DFT results

According to GGA-PBEsol, S substituting for Br (site 1 of 3) in NaGaBr4 (Pnma) (1 in 16) has a total spin moment per cell of 1 μB and a largest local spin magnetic moment μ_spin of 0.562 μB.
At the GGA-PBEsol level, W_Ti in tetragonal perovskite BaTiO3 (substituted fraction x = 1/8) (remark: doubtful) shows a total spin moment per cell of 0.295 μB and a largest local spin magnetic moment μ_spin of 0.067 μB.
At the r2SCAN meta-GGA level, neutral V_Cd in MgCd2Se3 (Imm2, orthorhombic) (supercell of 30 atoms) (remark: doubtful: the moment doesn't fit the electron count, so bands are partly filled on this k-mesh) shows a total spin moment per cell of 1.754 μB and a largest local spin magnetic moment μ_spin of 0.301 μB.
According to SCAN+rVV10, Lu_Mg in geikielite (MgTiO3) (R-3, rhombohedral) (substituted fraction x = 1/8) has a total spin moment per cell of 1 μB and a largest local spin magnetic moment μ_spin of 0.460 μB.
According to DD-r2SCANH, Al_V in tetragonal LaVO4 (I41/amd, tetragonal) (substituted fraction x = 1/8) has a total spin moment per cell of 2 μB and a largest local spin magnetic moment μ_spin of 0.437 μB.
At the vdW-DF2 level, Mo_In in wurtzite InP (P63mc, hexagonal) (substituted fraction x = 1/18) shows a total spin moment per cell of 1.002 μB and a largest local spin magnetic moment μ_spin of 0.662 μB.
According to HSE06 hybrid DFT, Ga_Cd (site 2 of 4) in Cd4Zn2S3Te3 (P3m1, trigonal) (substituted fraction x = 1/12) (remark: doubtful) has a total spin moment per cell of 0.500 μB and a largest local spin magnetic moment μ_spin of 0.157 μB.
At the r2SCAN+rVV10 level, Zn_Co in CoOsF6 (R-3, rhombohedral) (substituted fraction x = 1/4) shows a total spin moment per cell of 17 μB and a largest local spin magnetic moment μ_spin of 2.703 μB.
At the rVV10 level, Rb_Sr in SrH4N2 (Fddd, orthorhombic) (substituted fraction x = 1/4) (remark: doubtful) shows a total spin moment per cell of 0.999 μB.
According to r2SCAN meta-GGA, S_I in SrHOI (P63mc, hexagonal) (substituted fraction x = 1/8) has a total spin moment per cell of 1 μB and a largest local spin magnetic moment μ_spin of 0.755 μB.
At the r2SCAN+rVV10 level, Ti substituting for V in scheelite-type ScVO4 (I41/a) (1 in 8) shows a total spin moment per cell of 0.981 μB and a largest local spin magnetic moment μ_spin of 0.113 μB.
At the r2SCAN meta-GGA level, Mg substituting for Pd in VPd3 (Pm-3m) (1 in 24) (remark: doubtful) shows a total spin moment per cell of 14.06 μB.
At the GGA-PBEsol level, PdSi7O16 (P1, triclinic) (pair in the far arrangement) shows a total spin moment per cell of 4 μB and a largest local spin magnetic moment μ_spin of 0.725 μB.
At the vdW-DF-C09 level, Sb_Se (site 2 of 5) in Cd4Zn2Se5Te (P3m1, trigonal) (substituted fraction x = 1/15) (remark: doubtful) shows a total spin moment per cell of 0.224 μB and a largest local spin magnetic moment μ_spin of 0.088 μB.
At the rVV10 level, Pt substituting for Bi (site 2 of 2) in GeBi4Te7 (P-3m1) (1 in 12) shows a total spin moment per cell of 0.999 μB and a largest local spin magnetic moment μ_spin of 0.217 μB.
According to GGA-PBEsol, neutral V_Ge in GeSiN2O (Pmm2, orthorhombic) (supercell of 40 atoms) has a total spin moment per cell of 4 μB and a largest local spin magnetic moment μ_spin of 0.643 μB.
At the r2SCAN meta-GGA level, neutral V_Mg in K2MgCl2I2 (I4/mmm, tetragonal) (supercell of 35 atoms) shows a total spin moment per cell of 2 μB and a largest local spin magnetic moment μ_spin of 0.458 μB.
According to GGA-PBEsol, Fe_Al (site 2 of 2) in In3AlAs4 (Cm, monoclinic) (substituted fraction x = 1/6) (remark: doubtful: the moment doesn't fit the electron count, so bands are partly filled on this k-mesh) has a total spin moment per cell of 4.679 μB and a largest local spin magnetic moment μ_spin of 3.279 μB.
At the CAM-B3LYP level, Ag_Mn in Li2MnSnSe4 (I-4, tetragonal) (substituted fraction x = 1/4) (remark: doubtful: the k-mesh, or the interpolation on it, may be too coarse) shows a total spin moment per cell of 4 μB.
At the GGA-PBEsol level, Cl_Br in EuBrI (Pnma, orthorhombic) (substituted fraction x = 1/8) shows a total spin moment per cell of 56 μB and a largest local spin magnetic moment μ_spin of 6.918 μB.
According to r2SCAN meta-GGA, neutral V_P (site 2 of 2) in Ga2Al3P2Sb3 (R3m, rhombohedral) (supercell of 40 atoms) (remark: doubtful: the moment doesn't fit the electron count, so bands are partly filled on this k-mesh) has a total spin moment per cell of 0.681 μB and a largest local spin magnetic moment μ_spin of 0.093 μB.
At the r2SCAN meta-GGA level, neutral V_Li (site 3 of 5) in Li8TeSe3O16 (P2, monoclinic) (supercell of 28 atoms) shows a total spin moment per cell of 1.001 μB.
At the GGA-PBEsol level, boron at the zinc position in BeZnTe₂ (I4̄2d, no. 122) (1 in 8) (remark: doubtful) shows a total spin moment per cell of 0.110 μB and a largest local spin magnetic moment μ_spin of 0.032 μB.
According to r2SCAN meta-GGA, Na_Mg in anti-bixbyite Mg3N2 (substituted fraction x = 1/24) has a total spin moment per cell of 1 μB and a largest local spin magnetic moment μ_spin of 0.365 μB.
According to optB88-vdW, Mg_Li in Li2VGeO5 (P4/nmm, tetragonal) (25% Mg-doped) has a total spin moment per cell of 3 μB and a largest local spin magnetic moment μ_spin of 1.390 μB.
According to vdW-DF2, Se_N in MgCN2 (R-3m, rhombohedral) (substituted fraction x = 1/32) has a total spin moment per cell of 1 μB and a largest local spin magnetic moment μ_spin of 0.261 μB.
At the GGA-PBEsol level, Bi_Pt in Ca7CuPt2O12 (C2, monoclinic) (substituted fraction x = 1/4) shows a total spin moment per cell of 1 μB and a largest local spin magnetic moment μ_spin of 0.539 μB.
According to r2SCAN+D4, Si substituting for As (next to 3 Al and 1 B) in AlB2As3 (P3m1) (1 in 27) (remark: doubtful) has a total spin moment per cell of 0.334 μB and a largest local spin magnetic moment μ_spin of 0.032 μB.
At the SOGGA level, V substituting for Se in CaSeO4 (Cmce) (1 in 4) shows a total spin moment per cell of 1 μB and a largest local spin magnetic moment μ_spin of 0.197 μB.
At the GGA-PBEsol level, Gd substituting for Y in BaYF5 (P4/mmm) (1 in 4) shows a total spin moment per cell of 7 μB and a largest local spin magnetic moment μ_spin of 6.793 μB.
According to GGA-PBEsol, neutral V_Ta in FrRb2TaTe4 (I-42m, tetragonal) (supercell of 32 atoms) has a total spin moment per cell of 3 μB and a largest local spin magnetic moment μ_spin of 0.443 μB.
At the r2SCAN meta-GGA level, As_S in Zn5SSe3Te (R3m, rhombohedral) (substituted fraction x = 1/4) (remark: doubtful: the moment doesn't fit the electron count, so bands are partly filled on this k-mesh) shows a total spin moment per cell of 0.556 μB and a largest local spin magnetic moment μ_spin of 0.066 μB.